Calculated properties

YTiNbIr₂ (space group I4̄m2) | PET-OMAD-S (machine-learned potential) | bulk elastic modulus 159 GPa
Ti₂FePd₉ (space group P4/mmm), Nb dopant on a Ti site (NbTi), 1/8 substitution | PET-OMat-S (machine-learned potential) | substitution energy E_sub 0.92 eV
AgZn₂GaS₄ (1 0 0) surface (space group I4̄2m), 5.5 Å slab | HISS | computed energy band gap 3.11 eV
MgCdZnSe3 (space group P3m1) | LDA | m_e* 0.09 m_0
YNpSb₂ (1 1 0) surface (space group P4/mmm), 6.1 Å slab | r2SCAN | net magnetic moment μ 0.99 Bohr magnetons per atom
Hf₅C₄N (0 1 0) surface (space group Immm), 6.9 Å slab | HSE06 (remark: doubtful) | electron work function 3.32 eV
Pt3CuAl8 (space group C2/m), Pb substituting for Pt (site 2 of 2), 1 in 9 | TM (remark: doubtful: it includes the strain energy of another functional's geometry) | substitution energy E_sub 3.17 eV
Fr₄Mg₂SeS₃ (space group Cm) | PET-MAD-S 1.6 (machine-learned potential) (remark: doubtful: it relaxed to a cell whose proportions differ from the given one's by over 8%) | volume per atom 36.1 A^3/atom
CsHgBiF₆ (space group P312), neutral interstitial F (Fᵢ), 27-atom host supercell, chemical potentials taken from the elemental phases | PBEsol | formation energy E_f -0.81 eV
Pt3Al (space group P4/mbm), V substituting for Pt (site 1 of 3), 1 in 24 | r2SCAN+rVV10 (remark: doubtful: the cell's symmetry or starting geometry may have kept it from a lower structure) | substitution energy E_sub 0.02 eV
InPbClI2 (space group Cmcm), sheet, 3 layers | r2SCAN+rVV10 | directionally averaged hole effective mass (harmonic mean) 0.864 m_0
Au₂Ag₈In (0 0 1) surface (space group C2/m), 12.5 Å slab | PET-OMat-S (machine-learned potential) | surface energy σ 0.95 J m-2